{"compound": "gaseous InMe(dmae)", "system": "name: (2-dimethylaminoethoxo)(methyl)indium", "method": "ωB97X-D3(BJ)", "energy of zero-point vibrations [eV]": 4.916}
{"compound": "bare Cu(111)", "system": "reaction [C6H6N]* + CoCp2 → C5H5* + [C6H6N]Co(C5H5) (CoCp2 = bis(cyclopentadienyl)cobalt) at a full inhibitor layer of aniline (bound by aniline → C6H6N* + ½ H2; 5.4 per nm²), less one molecule per cell,, 1.48 nm² cell", "method": "optB88-vdW//r²SCAN+rVV10", "remark": "not checked against measurements; a lower path may exist; an inhibitor lifts off the surface, over an unknown barrier; from a constrained structure, not a true saddle", "TS energy relative to separated reactants [eV]": 3.35, "activation energy Ea referenced to the adsorbed state [eV]": 4.30}
{"compound": "IrSi", "space_group": "Pnma", "system": "antisite disorder, long-range order parameter 0.90, where 1 is ordered and 0 random, atoms at rest, averaged over directions", "method": "PBEsol + Kubo-Greenwood", "remark": "not checked against measurements; part may come from the host's own distortion; a cell changed shape, which a film might not allow", "residual (zero-temperature) resistivity [μΩ cm]": 233}
{"compound": "the gas-phase ion-pair formation e⁻ + H2NO → NH2⁺ + O⁻ + e⁻", "method": "PBE0-D3(BJ)//ωB97X-D3(BJ)", "remark": "not checked against measurements", "0 K thermochemical threshold energy [eV]": 13.69}
{"compound": "pseudomorphic V/Fe(110)", "system": "3 ML", "method": "r²SCAN+rVV10", "work function (WF) [eV]": 5.25, "shortest distance between the first layer and substrate Fe atoms [angstrom]": 2.51, "Bader partial charge per atom in the first layer [e]": 0.24, "abs(μ_spin) per atom (Hirshfeld, top layer) [μB]": 0.12, "d-band center of the top layer relative to the Fermi level [eV]": 0.86}
{"compound": "the gas-phase dissociation AsH2Et⁺ → AsHEt⁺ + H", "method": "ωB97M-V//ωB97X-D3(BJ)", "remark": "not checked against measurements", "energy of dissociation at 0 K [eV]": 2.16}
{"compound": "the Si adatom on Si-terminated MnP-type PdSi(011)", "system": "ideal cut, lowest-energy termination", "method": "DFT-r2SCAN", "remark": "not checked against measurements; this ideal face wouldn't be stable in equilibrium", "effective attempt frequency ν* (Vineyard) for migration across [100] [THz]": 93, "imaginary frequency of the transition state across [100] (absolute value) [THz]": 2.2}
{"compound": "amorphous Ta2O5 with 4.7×10¹⁴ OH/cm²", "system": "reaction Hf(NMe2)4 → Hf(NMe2)3* + NMe2* (Hf(NMe2)4 = tetrakis(dimethylamido)hafnium), A = 1.27 nm², P = 10 Pa", "method": "transition-state theory on r²SCAN+rVV10", "remark": "this method missed its lab check on sticking probabilities; crowded by its periodic images; one patch of a glass that a learned potential made; the product can fall back, so it assumes a further step that takes 1 s; the slab has a lower form; with estimated vibrations", "log10 of net reaction events per site per second at 150 °C, disregarding competing reactions": -4.7, "log10 of net reaction events per site per second at 250 °C, disregarding competing reactions": -4.0, "log10 of net reaction events per site per second at 350 °C, disregarding competing reactions": -5.6, "log10 of net reaction events per site per second at 450 °C, disregarding competing reactions": -7.6}
{"compound": "Al(CH3CH(CH2)CH3)F2 adsorbed on Al/Ni-terminated NiAl(110)", "method": "rev-vdW-DF2", "adsorption-induced change in zero-point energy [eV]": 0, "Bader charge on the adsorbate (net) [e]": -0.38, "adsorption-induced work function change at a coverage of one adsorbate per 0.94 nm² [eV]": -0.21, "highest unscaled harmonic adsorbate frequency ω_max [cm-1]": 3001}
{"compound": "beta-Si3N4", "system": "C substituting for N, on N bonded to 3 Si at 1.73 Å on average, magnetization 1 μB per cell at charge 0 and 0 μB per cell at charge -1, not the lowest-energy form at charge -1", "method": "HSE06 + one-dimensional multiphonon theory", "remark": "other routes probably dominate; such values missed their lab check badly, and real capture can be far faster", "direct multiphonon hole capture cross-section at room temperature, charge state -1 [cm²]": 1.3e-18, "direct multiphonon hole capture cross-section at 150 K, charge state -1 [cm²]": 1.8e-18, "direct multiphonon hole capture cross-section at 450 K, charge state -1 [cm²]": 1.8e-18, "nonradiative hole capture coefficient at room temperature, direct multiphonon emission, for a centre initially in charge state -1 [cm³/s]": 1.5e-11, "Ea of the hole-capture cross-section σp(T) around 300 K (initial charge state q = -1) [eV]": 0.00}
{"compound": "amorphous InGaZnO4 quenched at 270 K/ps", "system": "O atom (bonded to 2 Ga and 1 Zn; 2.48 Å from the defect) at an O vacancy holding two H (charge 0; as two H on metals; the missing O was bonded to 1 In, 1 Ga and 2 Zn; nearest metals Ga at 1.8 Å, Zn at 2.0 Å, In at 2.2 Å, Zn at 2.3 Å and In at 3.6 Å)", "method": "HSE06 on r²SCAN geometries", "remark": "such values missed their lab check; a learned potential made the glass", "oxygen-17 quadrupolar coupling C_Q [MHz]": 6.30}
{"compound": "rhombohedral LaAlO3", "space_group": "R-3c", "system": "vacancy of O, charge 0, atom: Al with 5 O at 1.88 to 1.90 Å, 1.9 Å from the defect", "method": "PBEsol ΔSCF on r²SCAN geometries", "remark": "such values missed their lab check, which had only other elements", "Al 2p core-level shift (CLS) referenced to the ideal bulk crystal [eV]": -0.37}